Ge$_5$Si$_2$ in Imma, neutral V$_{\mathrm{Ge}}$ (site 1 of 3), periodic cell with 28 atoms; mTASK; calculated electronic gap between occupied and empty levels: 0.000 eV
barium manganese niobate in P$\bar{3}$m1; WC; calculated electronic gap between occupied and empty levels: 0.492 eV
sodium hexafluorobismuthate in R$\bar{3}$, Mg$_{\mathrm{Na}}$, 1 in every 4 substituted; HSE06 (remark: doubtful: a missing or small moment may come from starting with too little spin, or none); calculated electronic gap between occupied and empty levels: 0.000 eV; net μ$_{spin}$ per cell: 0.000 Bohr magnetons; maximum local spin moment: 0.000 Bohr magnetons
KH$_3$Cu$_2$Se$_2$O$_{10}$ in C2/m, neutral V$_{\mathrm{H}}$ (2-fold site), periodic cell with 36 atoms; HSE06; calculated electronic gap between occupied and empty levels: 0.000 eV; maximum local spin moment: 0.673 Bohr magnetons
chalcopyrite CuBSe$_2$, P$_{\mathrm{Cu}}$, 1 in every 8 substituted; DD-r2SCANH; calculated electronic gap between occupied and empty levels: 1.573 eV
Bi3Te2S in P-3m1, Nb substituting for Bi (next to 3 S), 1 in 18; HSE06; calculated electronic gap between occupied and empty levels: 0.117 eV; net μ$_{spin}$ per cell: 2 Bohr magnetons; maximum local spin moment: 1.014 Bohr magnetons
Rb$_2$Co$_2$NiS$_4$ in Fmmm; LDA; calculated electronic gap between occupied and empty levels: 0.054 eV
ordered Sn$_{0.25}$Ge$_{0.375}$Si$_{0.375}$ in Amm2, Pb$_{\mathrm{Sn}}$, 1 in every 8 substituted; SCAN+rVV10 (remark: doubtful: the k-points may have missed a band edge, or a crossing of bands); calculated electronic gap between occupied and empty levels: 0.072 eV
ordered ZnSe$_{0.375}$Te$_{0.625}$ in Cm, Bi$_{\mathrm{Te}}$ (site 5 of 5), x_Bi = 10%; LDA; calculated electronic gap between occupied and empty levels: 0.000 eV
BaSr3Ti4O12 in P4/mmm, K substituting for Sr (site 1 of 2), 1 in 6; HSE06; calculated electronic gap between occupied and empty levels: 0.000 eV
Ba$_2$SrNBi in P4/mmm, neutral Sr$_{\mathrm{Ba}}$, periodic cell with 30 atoms; HSEsol; calculated electronic gap between occupied and empty levels: 0.237 eV
nickel(II) pyrovanadate in C2/m, N$_{\mathrm{O}}$ (2-fold site), 1 in every 21 substituted; r2SCAN (remark: doubtful: two programs disagree under PBEsol); calculated electronic gap between occupied and empty levels: 0.000 eV